Task: estimate the HSEsol result for Cu16CdZn7Si7PoTe32 (Cm, #8).
Answer: total magnetic moment per atom 0.0 Bohr magnetons per atom

Q: What does r²SCAN+U give for Rb2CrO4 (Pnma, #62)?
A: The calculated smallest direct band-gap energy E_g,dir is 3.42 eV and the bandgap calculated with spin–orbit coupling (SOC) is 3.42 eV.

Task: estimate the r²SCAN result for a (101)-oriented surface of Cs6Pb5InBr18 (P-1, #2) (remark: perhaps lowered by a distortion).
Answer: surface energy per unit area 0.1 J m⁻²

Q: What does r²SCAN give for the (010) surface of orthorhombic MgSiN2 (Pna21) (remark: on (010), C next to Mg, H to N)?
A: The E_ads(dissociated CH4, adjacent fragments, r2SCAN) is 0.31 eV.

Task: estimate the r²SCAN result for ScReC2 (R3m, #160).
Answer: ρ_calc 9.74 g/cm^3, ΔE vs. competing phases 60 meV per atom, cohesive energy per atom 7.09 eV/atom and DOS at the Fermi level 0.05 per eV per atom

Task: estimate the HSE result for Si3C2N6 (R-3c, #167).
Answer: calculated smallest direct band-gap energy E_g,dir 3.25 eV, ρ_calc 3.29 g/cm^3 and ΔE vs. competing phases 505 meV per atom

Task: estimate the r²SCAN result for HfVO3 (R-3).
Answer: atomic volume 12 A^3/atom

Q: What does r²SCAN give for Lu2CuAl (P4/mmm)?
A: The atomic volume is 21 A^3/atom.

Q: What does HSE give for Os2TiGe (Fm-3m)?
A: The atomic volume is 14 A^3/atom.

Task: estimate the r²SCAN result for BaZr27Bi18N18 (P3m1, #156).
Answer: atomic volume 21 A^3/atom

Q: What does r²SCAN give for the (0001) surface of KGd(CO3)2 (R-3)?
A: The valence band maximum below the vacuum level is 5.0 eV.

Q: What does r²SCAN give for ScRh6SiAs3 (P-6m2, #187)?
A: The E_f is -0.8 eV/atom.

Q: What does r²SCAN give for a (0001)-oriented surface of CsSc2PaS4 (P63/mmc, #194)?
A: The work function Φ is 1.9 eV.

Q: What does r²SCAN give for Fe2CoB2 (P4/mbm, #127)?
A: The E_f is -0.2 eV/atom.

Q: What does HSE give for MgMo3S4 (P-1, #2)?
A: The calculated band-gap energy is 2.1 eV.

Q: What does r²SCAN give for KVN2 (R3, #146)?
A: The total magnetic moment per atom is 0.0 Bohr magnetons per atom.

Task: estimate the r²SCANh result for Cu14Hg6CdIn13BS35 (P1, #1).
Answer: calculated band-gap energy 0.8 eV

Task: estimate the r²SCAN result for Pt2AgAu3 (Amm2, #38).
Answer: E_f 0.0 eV/atom

Q: What does HSE give for Ag2Al2SeS3 (C2)?
A: The E_f is -0.9 eV/atom.

As measured, Al (fcc, Fm-3m) has a mean surface energy of 1.1 J/m².
Q: What does r²SCAN give for Al (Pm, #6)?
A: The weighted surface energy γ̄ (Wulff shape) is 0.54 J m⁻², the Wulff area fraction of the main facet family is 55 %, the flatness of the Wulff polyhedron is 2.47, the crystal elongation from the Wulff construction is 1.07, the sphericity (Wulff construction) is 0.75 and the formation energy of a 5-nanometer particle is 0.163 eV/atom.

Q: What does r²SCAN give for NaSrHO (P4/nmm)?
A: The rigidity modulus is 38 GPa and the E is 91 GPa.

Q: What does r²SCAN give for PtCuBe4 (F-43m, #216)?
A: The ρ_calc is 8.68 g/cm^3, the ΔE vs. competing phases is 14 meV per atom, the cohesive energy per atom is 4.55 eV/atom and the DOS at the Fermi level is 0.22 per eV per atom.

Task: estimate the r²SCAN result for Ba4La12Ni16Sn29Sb3 (Cmm2, #35).
Answer: E_f -0.7 eV/atom

Task: estimate the r²SCAN, initial state alone result for B4AsP3 (Pmn21, #31) (element: P).
Answer: average P 2p3/2 binding energy in the initial-state approximation 128.63 eV and initial-state ΔE_B of P 2p3/2 (max − min over sites) 0.06 eV